{"compound": "orthorhombic PdPb4", "space_group": "Ccce", "system": "-0.5% uniaxial strain along [010]", "method": "MACE-MPA-0 (machine-learned potential)", "energy relative to the unstrained structure [meV per atom]": 0.076, "uniaxial tensile stress (negative in compression) [GPa]": -0.168}
{"compound": "Mg2TlInH6", "space_group": "P4/mmm", "system": "+3.6% biaxial strain in the (100) plane, other dimensions held", "method": "PET-OMat-S (machine-learned potential)", "energy relative to the unstrained structure [meV per atom]": 8.666, "direction-averaged in-plane stress σip (positive for tension) [GPa]": 2.743}
{"compound": "hexagonal CuCo3", "space_group": "P-6m2", "system": "+2.25% shear strain between [1-100] and [0001]", "method": "MACE-MPA-0 (machine-learned potential)", "energy relative to the unstrained structure [meV per atom]": 1.065, "shearing stress [GPa]": 1.346}
{"compound": "rhombohedral BiAlO3", "system": "+5.4% shear strain between [0001] and [1-100]", "method": "PET-OMAD-S (machine-learned potential)", "energy relative to the unstrained structure [meV per atom]": 6.547, "shearing stress [GPa]": 3.387}
{"compound": "monoclinic Hf2TiMoSi4", "space_group": "Pm", "system": "+2% biaxial strain in the (001) plane, other dimensions held", "method": "SevenNet-l3i5 (machine-learned potential)", "energy relative to the unstrained structure [meV per atom]": 14.45, "direction-averaged in-plane stress σip (positive for tension) [GPa]": 6.921}
{"compound": "tetragonal B2NAs", "space_group": "P-4m2", "system": "+1% biaxial strain in the (110) plane", "method": "DFT-LDA", "energy relative to the unstrained structure [meV per atom]": 2.556, "direction-averaged in-plane stress σip (positive for tension) [GPa]": 4.572}
{"compound": "tetragonal Ba2ZrSnO6", "space_group": "P4/mmm", "system": "-3% uniaxial strain along [001]", "method": "PET-OMat-S (machine-learned potential)", "energy relative to the unstrained structure [meV per atom]": 10.94, "uniaxial tensile stress (negative in compression) [GPa]": -8.106}
{"compound": "triclinic Si2GeN4", "space_group": "P1", "system": "+1% uniaxial strain along [010], other dimensions held", "method": "DFT (PBEsol)", "energy relative to the unstrained structure [meV per atom]": 1.216, "uniaxial tensile stress (negative in compression) [GPa]": 3.486}
{"compound": "rhombohedral GeS", "space_group": "R3m", "system": "-2% biaxial strain in the (0001) plane", "method": "rev-vdW-DF2", "energy relative to the unstrained structure [meV per atom]": 5.479, "direction-averaged in-plane stress σip (positive for tension) [GPa]": -2.082}
{"compound": "tetragonal Ba2TiSnO6", "space_group": "P4mm", "system": "+1% biaxial strain in the (001) plane", "method": "DFT (PBE)", "energy relative to the unstrained structure [meV per atom]": 2.256, "direction-averaged in-plane stress σip (positive for tension) [GPa]": 2.641}
{"compound": "Sb2SeTe2", "space_group": "R3m", "system": "+1% uniaxial strain along [11-20]", "method": "vdW-DF-cx", "energy relative to the unstrained structure [meV per atom]": 0.521, "uniaxial tensile stress (negative in compression) [GPa]": 0.563}
{"compound": "monoclinic TaNO", "space_group": "C2/m", "system": "+1.6% uniaxial strain along [001]", "method": "DFT (PBEsol)", "energy relative to the unstrained structure [meV per atom]": 2.943, "uniaxial tensile stress (negative in compression) [GPa]": 4.556}
{"compound": "Pb2SeTe", "space_group": "P4/mmm", "system": "-0.75% uniaxial strain along [110]", "method": "PET-OMAD-S (machine-learned potential)", "energy relative to the unstrained structure [meV per atom]": 0.686, "uniaxial tensile stress (negative in compression) [GPa]": -0.954}
{"compound": "WMoTe4", "system": "sheet, +1.5% biaxial strain in its plane", "method": "SevenNet-l3i5 (machine-learned potential)", "energy relative to the unstrained structure [meV per atom]": 3.771, "average in-plane stress (tensile positive) [N/m]": 1.031}
{"compound": "trigonal In3Ga3N4As2", "space_group": "P3m1", "system": "+1% biaxial strain in the (10-10) plane", "method": "PET-OMAD-S (machine-learned potential)", "energy relative to the unstrained structure [meV per atom]": 1.765, "direction-averaged in-plane stress σip (positive for tension) [GPa]": 1.653}
{"compound": "Bi3SbSTe5", "space_group": "P1", "system": "+1.5% shear strain between [010] and [100]", "method": "r²SCAN+D3(BJ)", "energy relative to the unstrained structure [meV per atom]": 0.575, "shearing stress [GPa]": 0.373}
{"compound": "Cd2AsI", "space_group": "P3m1", "system": "+1.5% shear strain between [0001] and [1-100]", "method": "PBE+D3(BJ)", "energy relative to the unstrained structure [meV per atom]": 0.046, "shearing stress [GPa]": 0.029}
{"compound": "trigonal MgGeN2", "space_group": "P3m1", "system": "+1.5% uniaxial strain along [0001]", "method": "TPSS", "energy relative to the unstrained structure [meV per atom]": 0.966, "uniaxial tensile stress (negative in compression) [GPa]": 3.779}
{"compound": "rhombohedral Ga7PAs6", "space_group": "R3m", "system": "-2.4% biaxial strain in the (0001) plane", "method": "PET-MAD-S 1.6 (machine-learned potential)", "energy relative to the unstrained structure [meV per atom]": 13.08, "direction-averaged in-plane stress σip (positive for tension) [GPa]": -4.018}
{"compound": "orthorhombic GeSi5", "space_group": "Pmma", "system": "-2.4% uniaxial strain along [010], other dimensions held", "method": "GFN1-xTB (tight binding)", "energy relative to the unstrained structure [meV per atom]": 6.282, "uniaxial tensile stress (negative in compression) [GPa]": -3.838}
{"compound": "orthorhombic TiGeO4", "space_group": "Cmmm", "system": "+2% biaxial strain in the (100) plane, other dimensions held", "method": "PET-MAD-S 1.6 (machine-learned potential)", "energy relative to the unstrained structure [meV per atom]": 14.42, "direction-averaged in-plane stress σip (positive for tension) [GPa]": 11.20}
{"compound": "orthorhombic RbOH", "space_group": "Cmcm", "system": "+2% biaxial strain in the (001) plane", "method": "DFT (PBE)", "energy relative to the unstrained structure [meV per atom]": 0.651, "direction-averaged in-plane stress σip (positive for tension) [GPa]": 0.446}
{"compound": "MnCoF4", "space_group": "Cmmm", "system": "+1.6% uniaxial strain along [100]", "method": "MS2", "remark": "doubtful: it includes the strain energy of another functional's geometry", "energy relative to the unstrained structure [meV per atom]": 0.169}
{"compound": "LiBaGaP2", "space_group": "I-4m2", "system": "+1% uniaxial strain along [001]", "method": "MACE-MPA-0 (machine-learned potential)", "energy relative to the unstrained structure [meV per atom]": 0.456, "uniaxial tensile stress (negative in compression) [GPa]": 0.678}